Simulation summary

At the r2SCAN+SOC level, Bi2GeSe4 (space group #166) (remark: The undoped crystal's own electrons and holes change the coefficient by 10 μV/K or more up to 10¹⁹ per cm³ at 600 K and up to 10²⁰ at 900 K, and the second set's often at heavier doping and lower temperature too. Those values hang on the gap, and on giving electrons and holes the same relaxation time. r2SCAN usually makes a gap too narrow. HSE06 gives these bands a gap of 0.33 eV) shows an undoped electrical conductivity over relaxation time along the a axis at 300 K of 0.016 ×10¹⁸ per Ω m s, an undoped electrical conductivity over relaxation time along the a axis at 600 K of 0.45 ×10¹⁸ per Ω m s, an undoped electrical conductivity over relaxation time along the a axis at 900 K of 1.9 ×10¹⁸ per Ω m s, an intrinsic electrical conductivity in the c direction divided by the relaxation time at 300 K of 0.0042 ×10¹⁸ per Ω m s, an intrinsic electrical conductivity in the c direction divided by the relaxation time at 600 K of 0.15 ×10¹⁸ per Ω m s and an intrinsic electrical conductivity in the c direction divided by the relaxation time at 900 K of 0.72 ×10¹⁸ per Ω m s.

At the r2SCAN+SOC level, ordered Ba0.5Sr0.5CuSeF (space group #99) shows an undoped electrical conductivity over relaxation time along the a axis at 900 K of 0.00018 ×10¹⁸ per Ω m s and an intrinsic electrical conductivity in the c direction divided by the relaxation time at 900 K of 5.5e-05 ×10¹⁸ per Ω m s.

According to r2SCAN+SOC, ordered W0.75Mo0.25S2 (space group #187) (remark: The undoped crystal's own electrons and holes change the coefficient by 10 μV/K or more up to 10¹⁸ per cm³ at 900 K, and the second set's often at heavier doping and lower temperature too. Those values hang on the gap, and on giving electrons and holes the same relaxation time. r2SCAN usually makes a gap too narrow) has a σ/τ (undoped, 600 K) of 0.00056 ×10¹⁸ per Ω m s and a σ/τ (undoped, 900 K) of 0.021 ×10¹⁸ per Ω m s.

At the r2SCAN+SOC level, ZrZn (space group Pm-3m) (remark: The undoped crystal's own electrons and holes change the coefficient by 10 μV/K or more up to 10²¹ per cm³ at 300 K, up to 10²¹ at 600 K and up to 10²¹ at 900 K, and the second set's often at heavier doping and lower temperature too. Those values hang on the overlap, and on giving electrons and holes the same relaxation time. HSE06 gives these bands no gap) shows a σ/τ (undoped, 300 K) of 72 ×10¹⁸ per Ω m s, a σ/τ (undoped, 600 K) of 87 ×10¹⁸ per Ω m s and a σ/τ (undoped, 900 K) of 110 ×10¹⁸ per Ω m s.